Computed values

| compound | system | functional | remark | result |
|---|---|---|---|---|
| dissociation of adsorbed (CH3)3CNH2 into adsorbed CH3C(CH2)(CH3)NH2 and H on CH2CHCH2-precovered Rh(111) (3.0 CH2CHCH2 per nm²) | simulation cell of 1.01 nm² in the surface plane | rev-vdW-DF2 | - | length of the breaking C-H bond in the transition state 1.52 Å; ν‡ (magnitude of the imaginary frequency, fixed slab) 945 cm-1; Q_ads^TS (Bader, net) 0.06 e; ZPE difference between transition state and initial state -0.17 eV |
| reaction Ru(cymene)(tmm)* + O* → Ru(cyclo[C(CH(CH3)2)CHCHC(CH2)CHCH])(tmm)* + OH* on Ru(0001) precovered with 7.5 O per nm² | 1.59 nm² cell, cymene: p-cymene, tmm: trimethylenemethane | rev-vdW-DF2 | - | length of the breaking C-H bond in the transition state 1.70 Å; H–O distance in the transition state, forming bond 1.06 Å; ν‡ (magnitude of the imaginary frequency, fixed slab) 124 cm-1; Q_ads^TS (Bader, net) -0.34 e; ZPE difference between transition state and initial state -0.10 eV |
| the reaction Ir(MeCp)(cod)* → Ir(cyclo[C(CH2)CHCHCHCH])(cod)* + H* on Ir(211) precovered with 5.5 H per nm² | 1.82 nm² cell, cod: 1,5-cyclooctadiene | rev-vdW-DF2 | the barrier may be far too high, as the path may not begin at the reactant's lowest pose | length of the breaking C-H bond in the transition state 1.53 Å; ν‡ (magnitude of the imaginary frequency, fixed slab) 817 cm-1; Q_ads^TS (Bader, net) -0.19 e; ZPE difference between transition state and initial state -0.19 eV |
| reaction Co(tmeda)Cl2* → Co(CH3N(CH2)CH2CH2N(CH3)CH3)Cl2* + H* on Si-terminated CoSi2(111) precovered with 8.1 Cl per nm² | 1.49 nm² cell, tmeda: tetramethylethylenediamine | rev-vdW-DF2 | the barrier may be far too high, as the path may not begin at the reactant's lowest pose; the surface itself rearranges | length of the breaking C-H bond in the transition state 1.53 Å; ν‡ (magnitude of the imaginary frequency, fixed slab) 981 cm-1; Q_ads^TS (Bader, net) 0.26 e; ZPE difference between transition state and initial state -0.13 eV |
| the reaction CH2CHCHCO* → CH2CCHCO* + H* on Al/Ru-terminated RuAl(110) | - | rev-vdW-DF2 | - | length of the breaking C-H bond in the transition state 1.49 Å; ν‡ (magnitude of the imaginary frequency, fixed slab) 671 cm-1; Q_ads^TS (Bader, net) -1.14 e; ZPE difference between transition state and initial state -0.16 eV |
| the reaction CH4* → CH3* + H* on Al/Cu-terminated η2-CuAl(001) (axes b < c < a) | - | rev-vdW-DF2 | - | length of the breaking C-H bond in the transition state 1.52 Å; ν‡ (magnitude of the imaginary frequency, fixed slab) 1282 cm-1; Q_ads^TS (Bader, net) -0.53 e; ZPE difference between transition state and initial state -0.15 eV |